Computed values

Within HSE06, the Sb–vacancy pair (E center) (v<sub>Ge</sub>–Sb<sub>Ge</sub>) in germanium-I (at the measured lattice, charge -1, spin 1, about C3v symmetry, nucleus: Sb with 3 Ge at 2.66 Å, part of the defect, 3.36 Å from the atom with the most spin) (remark: the ground state is unsure; probably depends on the cell's size) is found to have an e²qQ/h for ¹²¹Sb of 107 MHz, an asymmetry parameter of the electric-field-gradient (EFG) tensor of 0.00, a local spin population from Voronoi analysis of 0.010 electrons, a l = 0 projected spin population in the atom's PAW sphere of -0.002 electrons, an integrated p spin density inside the atomic PAW sphere of -0.011 electrons and an integrated d spin density inside the atomic PAW sphere of 0.009 electrons.